formula	space group	functional	mean atomic volume [Å³ per atom]
monoclinic La2Pt2Mg	C2/m, no. 12	GGA-PBEsol	23.1